Computed values

At the PBE+D3(BJ) level, YNbSe4 [P2/m] shows a DOS near E_F (about ±0.2 eV) of 0.185 states/eV per atom.
At the DFT (PBE) level, the (100) facet of HfNb2C3 [C2/m] (film thickness 4.8 Å) (remark: doubtful) shows a DOS near E_F (about ±0.2 eV) of 0.665 states/eV per atom.